DFT results

* Al1 In2 N4 Sc1 (P2/m, monoclinic), N-site C (C_{N}) (next to 2 Al, 3 In and 1 Sc), 1 in 16: MS0 (remark: doubtful: it includes the strain energy of another functional's geometry) substitution energy 3.40 eV